Compound & Functional & Remark & Electron barrier [eV] & Hole barrier [eV] \\
\hline
P63/mmc Ho(10-11) on Pnma YF3(010) & r²SCAN+rVV10 with HSE06 band edges & this method failed a lab check: a barrier's change between two metals on one substrate; 4f levels left out & 2.49 & 7.82 \\
hexagonal AlN (11$\bar{2}$0) covered by hexagonal ZrB$_2$ (0001), fit 4 & r²SCAN+rVV10 with HSE06 band edges & this method failed a lab check: a barrier's change between two metals on one substrate & 2.32 & 3.32 \\